Simulation summary

We ran PBEsol on r²SCAN+rVV10 geometries on (0001)-oriented wurtzite AlN between shorted (111)-oriented platinum electrodes (8 cation planes thick, fcc Pt strained to fit the film, abrupt single-domain model, with 2/3 N added for each outermost cation at its top interface, polarized away from the top interface) (remark: not checked against measurements; an electrode reconstructed; an electrode reconstructed in the reference capacitor) and found that its n-type Schottky barrier shift at the top interface with respect to the stoichiometric case is 0.31 eV.